First-principles data

compound  space group  system  experiment  theory  remark  theoretical band gap [eV]
Ba3F2O5Y2  I4/mmm  -  -  PBE0  -  6.05
CuPt-ordered AsGa2P  -  -  GaP0.5As0.5 (alloy, F-43m): band gap = 2.05 eV  WC  -  0.62
Ge2N8SiSn3  Pm  -1% equibiaxial strain in (001)  -  PBE0@PBE  -  3.08
Sc2BiO4I  P4/mmm  -  -  DFT-PBEsol  doubtful  2.08
InGaNAs  R3m  -  -  LAK  -  0.00
beta-cobalt metal  -  -  band gap = 0 eV (A1, metallic, no gap)  RPBE  -  0.00
ZrTi7Si8  Pmmm  +2% uniaxial strain along [100]  -  DFT-PBEsol  -  0.00
Ag3Bi2SbS6  P-3m1  at 1.5 GPa  -  RPBE+D3  -  0.26